| Formula | Symmetry | System | Functional | Remark | Result |
|---|---|---|---|---|---|
| NiInO₃ | Pnma, orthorhombic | (100)-oriented surface, 10.6 Å film | DFT (PBEsol) | doubtful: two programs disagree under PBEsol | largest spin moment on one atom 0.597 μB |
| Mg3Cd3S4Te2 | Cm | - | DD-r²SCANH | - | calculated widest gap near the Fermi level 2.347 eV; calculated gap between filled and empty levels 2.347 eV |